Computed values

Crystal  Case  Method  Remark  Result
bare C54-TiSi2(001)  surface Ti atom (bonded to 8 Si, and to N of the adsorbate; level with the adsorbate-free surface's top heavy atom) beside intact adsorbed pyrrole, coverage 0.64 per nm²  r2SCAN ΔSCF on r2SCAN+rVV10 geometries  its lab check passed, but had no case like this; the thin slab distorts; the surface is metastable, as it has a lower form  Ti 2p3/2 CLS relative to the substrate component 0.56 eV; initial-state contribution to the Ti 2p3/2 core-level shift relative to the substrate peak 0.86 eV; final-state (screening) contribution to the Ti 2p3/2 binding energy shift from the substrate line -0.30 eV
bare anatase TiO2(101)  surface Ti atom (bonded to 5 O, and to N of the adsorbate; 0.4 Å below the adsorbate-free surface's top heavy atom) beside the adsorbed product of the step SiMe3(NMe2) → SiMe3* + NMe2*, coverage 0.86 per nm²  PBEsol ΔSCF on r2SCAN+rVV10 geometries  its lab check passed, but had no case like this; the product may have lower forms; less sure for a transition metal in a compound  Ti 2p3/2 CLS relative to the substrate component -0.40 eV
O/TiN(111) (1 ML in bulk-continuation N sites, 1/3 of the O present as OH)  surface Ti atom (bonded to 3 O, and to O and C of the adsorbate; 0.7 Å above the adsorbate-free surface's top heavy atom) beside intact adsorbed hexafluoroacetylacetone (enol), adsorbate coverage of 1.08 per nm²  PBEsol ΔSCF on r2SCAN+rVV10 geometries  its lab check passed, but had no case like this; an idealized termination; a bond of the surface opens  Ti 2p3/2 CLS relative to the substrate component 0.66 eV